ordered Mo0.5W0.5Ge in P2_1, #4 | r2SCAN | mean distance d_avg of the 13 nearest atoms from the W site 2.845 Å